Computed values

Compound  Case  Method  Remark  ²⁹Si isotropic hyperfine coupling constant [MHz]  Anisotropic ²⁹Si hyperfine constant b (A∥ = a + 2b) [MHz]
silicon-I  carbon interstitial adjacent to an arsenic substitutional, charge 0, spin 1/2, about Cs symmetry, nucleus: Si with 4 Si at 2.35 to 2.36 Å, 3.32 Å from the atom with the most spin, mean of 2 alike  PBEsol on HSE06 geometries  sensitive to the k-mesh; the isotropic part lacks core polarization  -21.6  -4.02